We ran r2SCAN+rVV10 on Na2BaS4 (space group I4/mcm) and found that its calculated Kane energy parameter of the lowest vertical band-to-band transition is 0.08 eV.

When Si4B30As4P (space group P-1) is calculated with HSE06 hybrid DFT, the calculated band gap Eg is 3.16 eV.